Simulation summary

## B1 rubidium chloride, at 2 GPa
DFT-PBEsol results
calculated band gap: 5.2 eV
lab value: RbCl (Fm-3m) at ambient pressure: band gap = 8.3 eV